With DFT-LDA, we obtain for In4B4P2SbAs5 (I-42m) (remark: doubtful: it includes the strain energy of another functional's geometry) an energy of mixing from In2B2PSb3 and In2B2PAs3 in the P-4m2 structure of -5.144 meV/atom.
Calculations on the (110) surface of Ir5Rh (Amm2) (4.6 Å film) with DFT (PBEsol) (remark: doubtful) yield a density of states within about 0.2 eV of the Fermi level of 1.556 states/eV per atom.
Calculations on Co2WSiGe (Cmcm) with WC yield a volume of 12.9 Å³/atom.
Calculations on Ga14Al2SiAs15 (C2) with DFT (r2SCAN) yield a calculated widest gap near the Fermi level of 1.149 eV and a calculated gap between filled and empty levels of 0.000 eV.
With DFT (PBEsol), we obtain for HfGeN2O (Cc) (remark: doubtful: two programs disagree under PBEsol) a Poisson's ratio (Hill average) of 0.333 and a longitudinal speed of sound in a polycrystal of 4.622 km/s.
With DFT (r2SCAN), we obtain for Cs2Rb2Na8AsP3 (Fmm2) a mean electron mass of 0.15 m_e.
Calculations on a Sn atom occupying an Al lattice site (Sn_Al) (site 2 of 3) in La2Au3AgAl4 (C222) (1 in 12) with DFT (r2SCAN) yield a lattice constant a of 6.321 Å, a lattice constant b of 6.322 Å, a lattice constant c of 10.58 Å, a mean distance from the doped site to its 4 nearest neighbours of 2.739 Å and a change in volume per atom of 1.300 %.
Calculations on Br substituting for Te (site 2 of 2) in La4AsTe3 (Cmmm) (1 in 12) with DFT (PBEsol) yield a substitution energy of 0.16 eV.